compound & symmetry & system & theory & result \\
\hline
monoclinic hafnium(IV) oxide & P2$_1$/c & B interstitial, defect charge of -1 & DFT-r2SCAN & net Bader charge of one oxygen atom located 2.8 Å from the centre of the defect -1.36 e; q$_{Bader}$(O) for one atom 2.9 Å from the defect center (lower of 2 distinct values at this distance) -1.35 e; q$_{Bader}$(O) for one atom 2.9 Å from the defect center (higher of 2 distinct values at this distance) -1.29 e; 2-atom average of the O net atomic charge (Bader) at 3.0 Å from the defect center -1.35 e; 2-atom average of the Hf net atomic charge (Bader) at 3.1 Å from the defect center 2.63 e; net Bader charge of one oxygen atom located 3.2 Å from the centre of the defect -1.30 e \\
α-quartz silicon(IV) oxide & - & complex of an As atom occupying a Si lattice site and a F atom occupying an O lattice site, defect charge of 0 & DFT-r2SCAN & net Bader charge of one oxygen atom located 1.5 Å from the centre of the defect -1.39 e; net Bader charge of one oxygen atom located 1.7 Å from the centre of the defect -1.39 e; net Bader charge of one oxygen atom located 1.8 Å from the centre of the defect -1.38 e; net Bader charge of one silicon atom located 2.9 Å from the centre of the defect 3.24 e; net Bader charge of one silicon atom located 3.1 Å from the centre of the defect 3.23 e; net Bader charge of one oxygen atom located 3.2 Å from the centre of the defect -1.61 e \\
α-Al2O3 & R-3c & Zn on Al's site, charge -1, atom: O with 3 Al at 1.81 to 1.92 Å and 1 Zn at 2.19 Å, 2.2 Å from the defect & DFT-r2SCAN & ground-state partial charge on oxygen from Bader analysis -1.64 e; Δq$_{Bader}$(O) relative to the pristine bulk 0.04 e \\